We ran PBEsol+DMFT on a (001) slab of Fe4Al3 intermetallic (slab thickness ca. 10 Å, Miller indices {100} in the underlying cubic lattice, In substitution at the outermost Al positions) and found that its calculated band-gap energy is 0.00 eV.
We ran HSE12 on BaCaP2 in P-6m2 and found that its calculated band-gap energy is 1.21 eV.
We ran RS-DDH on AlCuSeTe in I2_12_12_1 and found that its calculated band-gap energy is 1.70 eV.
When In3Sn intermetallic in Pm-3m is calculated with HSE, the calculated band-gap energy is 0.00 eV. In the lab, In3Sn (I4/mmm) shows a band gap of 0 eV (a metal, no gap).
When SrAgAl6 intermetallic in P4/mmm is calculated with LDA, the calculated band-gap energy is 0.00 eV.
When a (100)-oriented surface of platinum palladium antimonide Pt4Pd3Sb in I4/mmm (thickness t = 7.9 Å) is calculated with HSE12s, the calculated band-gap energy is 0.00 eV.
We ran HSE on Pd2SeS in P4_2 and found that its calculated band-gap energy is 0.53 eV.
We ran r²SCAN on Ba2Ag4Sn3Ge in Amm2 and found that its calculated band-gap energy is 0.00 eV.
We ran HSE on MgAu4CuAl2 intermetallic in R-3m and found that its calculated band-gap energy is 0.00 eV.
When Ba5Zn4Ga intermetallic in P4/mmm is calculated with HSE, the calculated band-gap energy is 0.00 eV.
We ran HSE on Ba3LaIn4 intermetallic in P4/mmm and found that its calculated band-gap energy is 0.00 eV.
When the indium aluminum selenide InAlSe2 in Pnma is calculated with r²SCAN+rVV10, the calculated band-gap energy is 1.23 eV.
When a (100)-oriented surface of zirconium monosulfide (ZrS) in P4/nmm (thickness t = 16.1 Å) is calculated with HSE, the calculated band-gap energy is 0.00 eV. In the lab, bulk ZrS (NaCl type, Fm-3m) shows a band gap of 0 eV (a metal, no gap).
When the magnesium aluminum gallium oxide Mg2AlGa3O8 in R-3m is calculated with GW (G0W0 from r²SCAN), the calculated band-gap energy is 6.10 eV.
When a (100)-oriented surface of MoPd7 intermetallic in I4/mmm (thickness t = 9.7 Å) is calculated with r²SCAN+SOC, the calculated band-gap energy is 0.00 eV.
We ran B1WC on Al2Hg4Cu2Te3Se5 in Pm and found that its calculated band-gap energy is 0.72 eV.
We ran LDA on SnGe7Te4 in Cm and found that its calculated band-gap energy is 0.00 eV.
We ran HISS on a (001)-oriented surface of strontium gold phosphide SrAuP in P2_13 (thickness t = 9.8 Å) and found that its calculated band-gap energy is 0.74 eV.
When the TlK2PO4 (100) surface in Imm2 (thickness t = 5.7 Å) is calculated with HSE, the calculated band-gap energy is 3.58 eV.
When CdAgCuGeS2Se2 in C2 is calculated with PBEsol+D3 (remark: doubtful: the gap is so narrow that the bands may be crossed or inverted), the calculated band-gap energy is 0.12 eV.
We ran HSE on the hafnium zirconium tin sulfide HfZrSn2S8 in I-4m2 and found that its calculated band-gap energy is 1.89 eV.
We ran MN15 on Sn2Zn2PAs3 in P1 and found that its calculated band-gap energy is 2.25 eV.
When a (110)-oriented surface of HfRuCoAl intermetallic in F-43m (thickness t = 8.6 Å) is calculated with HISS, the calculated band-gap energy is 0.00 eV.
When a two-dimensional structure of BiSbSe2Te in R3m (number of layers: 2) is calculated with HSE06@PBE, the calculated band-gap energy is 1.12 eV. In the lab, bulk BiSbSe2Te (phase not stated) shows a band gap of 0.3 eV (single crystal, approximate, bulk gap of topological insulator).
When the gallium aluminum phosphide Ga2AlP3 in I-4m2 is calculated with HSE, the calculated band-gap energy is 2.26 eV.
When the (110) surface of MnRh2Al in Fm-3m (4.2 Å film) is calculated with MVS, the calculated band-gap energy is 0.00 eV.
We ran HSE on the (001) surface of Ni8ZnSi2 in Immm (5.3 Å film) and found that its calculated band-gap energy is 0.00 eV.
We ran r²SCAN on the Al4AsSb3 (11-20) surface in P3m1 (thickness t = 6.4 Å) and found that its calculated band-gap energy is 0.89 eV.
When Ta2Mo intermetallic in P-3m1 is calculated with HSE, the calculated band-gap energy is 0.00 eV.
We ran HISS on Rh3Pd intermetallic in P4/mmm and found that its calculated band-gap energy is 0.00 eV.
We ran GGA-PBEsol on a (11-20)-oriented surface of barium nickel silicide BaNi2Si in P6_3/mmc (thickness t = 10.0 Å) and found that its calculated band-gap energy is 0.00 eV.
When a two-dimensional structure of chromium aluminum selenide CrAlSe3 in P2_1/m (number of layers: 2) is calculated with HSE, the calculated band-gap energy is 1.63 eV.